DFT-LDA run on (110) NaRbF₂ surface (P4/mmm), 13.2 Å slab (remark: doubtful: it includes the strain energy of another functional's geometry) finished: specific surface energy = 0.08 J m-2
DFT-LDA run on (101̄0) wurtzite zinc sulfide surface (P6₃mc), 9.7 Å slab finished: specific surface energy = 0.60 J m-2
r²SCAN run on PdNi5 (P2/m), (001) surface, 12.2 Å film (remark: doubtful: it includes the strain energy of another functional's geometry) finished: specific surface energy = 2.21 J m-2
GGA-PBE run on LaSi2TaO8 (I-4m2), (100) surface, 10.3 Å film (remark: doubtful: it includes the strain energy of another functional's geometry) finished: specific surface energy = 0.35 J m-2
revPBE run on (112̄0) Al₄P₂AsSb surface (R3m), 6.1 Å slab (remark: doubtful: it includes the strain energy of another functional's geometry) finished: specific surface energy = 0.66 J m-2
GGA-PBE run on (010) marcasite-type osmium diphosphide surface, 8.8 Å slab (remark: doubtful: it includes the strain energy of another functional's geometry) finished: specific surface energy = 1.90 J m-2
r²SCAN+rVV10 run on (010) Sn₃PbO₈ surface (Cmmm), 10.4 Å slab finished: specific surface energy = 1.38 J m-2
r²SCAN run on (110) Rb₂ClI surface (P4/mmm), 14.6 Å slab finished: specific surface energy = 0.15 J m-2